HfMoS4 [C2/c]
functional: r2SCAN+rVV10
heat of formation: -1.25 eV per atom